Crystal; System; Method; Remark; Result
SiClCH3 adsorbed on the Co/Si termination of CoSi2(110); -; rev-vdW-DF2; -; "shortest bond from adsorbate Si to surface Co 2.22 Å; shortest bond from adsorbate Si to surface Si 2.40 Å; C-H bond length within the adsorbate 1.10 Å; C-Si bond length within the adsorbate 1.88 Å; Si-Cl bond length within the adsorbate 2.11 Å"
Si2Cl6 on iPr-dad-precovered Co/Si-terminated CoSi(100) (0.6 iPr-dad/nm²); 1.56 nm² cell, iPr-dad: 1,4-diisopropyl-1,4-diazabutadiene; rev-vdW-DF2; an adsorbed state may be short-lived; "shortest bond from adsorbate Si to surface Co 2.26 Å; shortest bond from adsorbate Cl to surface Co 2.28 Å; longest Cl-Si bond length within the adsorbate 2.38 Å; Si-Si bond length within the adsorbate 2.43 Å"